Calculated properties

compound; symmetry; case; theory; result
SnPb3S4; Amm2; ε_biax = -0.8% in the (001) plane; r²SCAN+rVV10; "energy difference ΔE with respect to the unstrained lattice 1.378 meV per atom; direction-averaged in-plane stress σip (positive for tension) -1.109 GPa"
LaCuSi; P63/mmc; on the lattice of LaZnSi; GGA-PBEsol; min. optical phonon freq. at Γ (imag. as negative) 75.02 cm-1
IrLiS2; P-3m1; -; SevenNet-l3i5 (machine-learned potential); enthalpy of formation -0.70 eV per atom
hexagonal hafnium diboride; -; under biaxial strain of +2.25% in the (10-10) plane, other dimensions fixed; r2SCAN meta-GGA; min. optical phonon freq. at Γ (imag. as negative) 407.2 cm-1